Computed values

rhodium (111) on a corundum-structured alumina (0001) substrate
functional: r2SCAN+rVV10
remark: this method failed a lab check: a work of adhesion's change between two substrates
ideal work of separation: 1.35 J m⁻²
work of adhesion (lesser of the work of separation and twice the metal surface energy): 1.35 J m⁻²
contact angle θ: 120 °

P-421c Pd4S(100) on Pbam Ca2SnO4(010)
functional: r2SCAN+rVV10
remark: this method failed a lab check: work of separation
ideal work of separation: 1.84 J m⁻²